HgGeTe in P3m1 / r²SCAN+rVV10 / average on-site harmonic force constant for mercury: 32 N/m / average on-site harmonic force constant for germanium: 59 N/m / average on-site harmonic force constant for tellurium: 70 N/m
Ga1 Mg2 N4 Ta1 in Pmn2$_{1}$ / r²SCAN / average on-site harmonic force constant for magnesium: 173 N/m / average on-site harmonic force constant for gallium: 255 N/m / average on-site harmonic force constant for tantalum: 640 N/m / average on-site harmonic force constant for nitrogen: 280 N/m
palladium sulfate in P4$_{2}$/m / r²SCAN / average on-site harmonic force constant for palladium: 331 N/m / average on-site harmonic force constant for sulfur: 1120 N/m / average on-site harmonic force constant for oxygen: 374 N/m
F15 Fe1 Zr3 in R$\bar{3}$c / r²SCAN+U / average on-site harmonic force constant for iron: 292 N/m / average on-site harmonic force constant for zirconium: 418 N/m / average on-site harmonic force constant for fluorine: 132 N/m
Np1 P4 S12 in I4$_{1}$/a / r²SCAN / average on-site harmonic force constant for neptunium: 163 N/m / average on-site harmonic force constant for phosphorus: 369 N/m / average on-site harmonic force constant for sulfur: 161 N/m
Ag2SnTe3 in Cmc21 / r²SCAN+rVV10 / average on-site harmonic force constant for silver: 51 N/m / average on-site harmonic force constant for tin: 139 N/m / average on-site harmonic force constant for tellurium: 102 N/m
Pd1 Y1 in Cmcm / r²SCAN / average on-site harmonic force constant for yttrium: 90 N/m / average on-site harmonic force constant for palladium: 68 N/m
LiInRh4O8 in F-43m / r²SCAN / average on-site harmonic force constant for lithium: 44 N/m / average on-site harmonic force constant for indium: 253 N/m / average on-site harmonic force constant for rhodium: 508 N/m / average on-site harmonic force constant for oxygen: 234 N/m
In3 O4 P1 in P6$_{3}$ / r²SCAN / average on-site harmonic force constant for indium: 50 N/m / average on-site harmonic force constant for phosphorus: 924 N/m / average on-site harmonic force constant for oxygen: 281 N/m
Bi2 In4 S9 in P$\bar{3}$c1 / r²SCAN / average on-site harmonic force constant for bismuth: 102 N/m / average on-site harmonic force constant for indium: 102 N/m / average on-site harmonic force constant for sulfur: 97 N/m
Cu2MnTe2 in F-43m / r²SCAN / average on-site harmonic force constant for copper: 63 N/m / average on-site harmonic force constant for manganese: 56 N/m / average on-site harmonic force constant for tellurium: 114 N/m
Ag1 La3 Se7 Sn1 in P6$_{3}$ / r²SCAN+rVV10 / average on-site harmonic force constant for silver: 83 N/m / average on-site harmonic force constant for lanthanum: 95 N/m / average on-site harmonic force constant for tin: 203 N/m / average on-site harmonic force constant for selenium: 100 N/m
CrB-type tantalum monoboride / r²SCAN / average on-site harmonic force constant for tantalum: 361 N/m / average on-site harmonic force constant for boron: 216 N/m
SrAg2GeSe2S2 in C2 / r²SCAN / average on-site harmonic force constant for silver: 52 N/m / average on-site harmonic force constant for strontium: 41 N/m / average on-site harmonic force constant for germanium: 237 N/m / average on-site harmonic force constant for selenium: 110 N/m / average on-site harmonic force constant for sulfur: 117 N/m
BGGS in P1 / r²SCAN / average on-site harmonic force constant for barium: 27 N/m / average on-site harmonic force constant for gallium: 193 N/m / average on-site harmonic force constant for germanium: 273 N/m / average on-site harmonic force constant for sulfur: 143 N/m
Ge3 Rh1 Sr1 in I4mm / r²SCAN / average on-site harmonic force constant for strontium: 75 N/m / average on-site harmonic force constant for rhodium: 181 N/m / average on-site harmonic force constant for germanium: 102 N/m
N12 Np1 Pa6 in R$\bar{3}$ / r²SCAN / average on-site harmonic force constant for protactinium: 339 N/m / average on-site harmonic force constant for neptunium: 493 N/m / average on-site harmonic force constant for nitrogen: 169 N/m
PdAlCrO6 in P42nm / r²SCAN / average on-site harmonic force constant for palladium: 614 N/m / average on-site harmonic force constant for aluminum: 273 N/m / average on-site harmonic force constant for chromium: 371 N/m / average on-site harmonic force constant for oxygen: 262 N/m
Bi1 Lu1 O3 in Pnma / r²SCAN / average on-site harmonic force constant for lutetium: 213 N/m / average on-site harmonic force constant for bismuth: 210 N/m / average on-site harmonic force constant for oxygen: 138 N/m
Co1 F6 In1 in P$\bar{1}$ / r²SCAN+U / average on-site harmonic force constant for cobalt: 356 N/m / average on-site harmonic force constant for indium: 319 N/m / average on-site harmonic force constant for fluorine: 123 N/m
Mn5 O8 in C2/m / r²SCAN+U / average on-site harmonic force constant for manganese: 339 N/m / average on-site harmonic force constant for oxygen: 231 N/m
lithium disilicate in Ccc2 / r²SCAN / average on-site harmonic force constant for lithium: 80 N/m / average on-site harmonic force constant for silicon: 771 N/m / average on-site harmonic force constant for oxygen: 360 N/m
Sc2 Sn1 Te4 in C2/m / r²SCAN+rVV10 / average on-site harmonic force constant for scandium: 90 N/m / average on-site harmonic force constant for tin: 45 N/m / average on-site harmonic force constant for tellurium: 78 N/m
Ir1 La3 in Pnma / r²SCAN / average on-site harmonic force constant for lanthanum: 57 N/m / average on-site harmonic force constant for iridium: 51 N/m
Ca1 Ge2 Ir2 in I4/mmm / r²SCAN / average on-site harmonic force constant for calcium: 65 N/m / average on-site harmonic force constant for iridium: 230 N/m / average on-site harmonic force constant for germanium: 206 N/m
SrGa2S4 in Fddd / r²SCAN / average on-site harmonic force constant for strontium: 62 N/m / average on-site harmonic force constant for gallium: 189 N/m / average on-site harmonic force constant for sulfur: 137 N/m
In1 Si1 Te3 in C2/m / r²SCAN+rVV10 / average on-site harmonic force constant for indium: 71 N/m / average on-site harmonic force constant for silicon: 206 N/m / average on-site harmonic force constant for tellurium: 97 N/m
Ge2 Na2 O7 Zr1 in P$\bar{1}$ / r²SCAN / average on-site harmonic force constant for sodium: 45 N/m / average on-site harmonic force constant for zirconium: 371 N/m / average on-site harmonic force constant for germanium: 596 N/m / average on-site harmonic force constant for oxygen: 252 N/m
In2 S2 Se2 Zn1 in P1 / r²SCAN+rVV10 / average on-site harmonic force constant for zinc: 101 N/m / average on-site harmonic force constant for indium: 155 N/m / average on-site harmonic force constant for selenium: 127 N/m / average on-site harmonic force constant for sulfur: 132 N/m
Hf6CoBi2 in P-62m / r²SCAN / average on-site harmonic force constant for hafnium: 139 N/m / average on-site harmonic force constant for cobalt: 102 N/m / average on-site harmonic force constant for bismuth: 167 N/m
Ir1 La1 O6 Pd1 in P$\bar{3}$1c / r²SCAN / average on-site harmonic force constant for lanthanum: 114 N/m / average on-site harmonic force constant for palladium: 555 N/m / average on-site harmonic force constant for iridium: 634 N/m / average on-site harmonic force constant for oxygen: 194 N/m
Sc4Se5S in C2/m / r²SCAN / average on-site harmonic force constant for scandium: 113 N/m / average on-site harmonic force constant for selenium: 105 N/m / average on-site harmonic force constant for sulfur: 88 N/m